Simulation summary

PBE0 predicts that orthorhombic TiBi₂O₅ in Cmc2₁, No. 36 has a computed lowest direct bandgap of 4.61 eV, a density of 7.10 g/cm^3 and a formation energy with respect to competing phases of -5 meV/atom.
HSE predicts that rhombohedral tricalcium aluminate (Ca₃Al₂O₆) in R3̄c, No. 167 has a computed lowest direct bandgap of 5.14 eV.
r²SCAN gives trigonal GaSiO₃ in P3̄1m, No. 162 a computed lowest direct bandgap of 4.31 eV.
HSE predicts that Zn3BeSe4 in P-43m has a computed lowest direct bandgap of 3.05 eV.
HSE06+D3 predicts that tetragonal In₂AgAsTe₂ in I4̄m2, No. 119 has a computed lowest direct bandgap of 0.65 eV, a computed E_g^SOC of 0.45 eV, a density of 6.05 g/cm^3 and a formation energy with respect to competing phases of 12 meV/atom.
HSE predicts that tetragonal InZn₂AgTe₄ in I4̄2m, No. 121 has a computed lowest direct bandgap of 1.52 eV.
r²SCAN+U predicts that Li2FeW2O8 in P-1 has a computed lowest direct bandgap of 2.31 eV.
HSE gives orthorhombic BeZnO₂ in Pna2₁, No. 33 a computed lowest direct bandgap of 4.71 eV.
HSE gives La3AlO6 in Cmc21 a computed lowest direct bandgap of 5.89 eV, a density of 5.79 g/cm^3 and a formation energy with respect to competing phases of 20 meV/atom.
HSE gives tetragonal GaAg₂TlSe₄ in I4̄, No. 82 a computed lowest direct bandgap of 0.65 eV and a computed E_g^SOC of 0.58 eV.
HSEsol gives orthorhombic CaSrGe in Pnma, No. 62 a computed lowest direct bandgap of 0.84 eV, a density of 3.71 g/cm^3 and a formation energy with respect to competing phases of -30 meV/atom.
HSE gives trigonal In₂Mg₂Se₅ in P3̄m1, No. 164 a computed lowest direct bandgap of 1.42 eV.